Computed values

| compound | system | theory | remark | result |
|---|---|---|---|---|
| P on Si's site with added H near the interface of nitrided SiO2 on the polar faces of 4H-SiC | 3.3 Å into 4H-SiC from interface 1, Si face (0001) of 4H-SiC against nitrided SiO$_2$ | r2SCAN | one site in one model; the passivant doesn't stay bonded at the defect; its depth differs with its charge; the same calculation in HSE06 missed its lab check | trap energy E$_T$ − E$_V$ for the +2/+1 transition, with E$_V$ of 4H-SiC 0.33 eV |
| interstitial carbon close to the interface of Al$_2$O$_3$ with the (0001) face of 4H-SiC | 3.1 Å into a-Al$_2$O$_3$ from interface 1 (Si-face 4H-SiC(0001)/Al$_2$O$_3$), coordinated by 1 Al and 2 O in charge state +2, by 4 Al in charge state -4 | HISS | one site in one model; includes a wider rearrangement of the stack; the defect moves or rebonds away from this site; not converged with the cell's size; its depth differs with its charge; the same calculation in HSE06 missed its lab check | trap energy E$_T$ − E$_V$ for the -3/-4 transition, with E$_V$ of 4H-SiC 2.58 eV |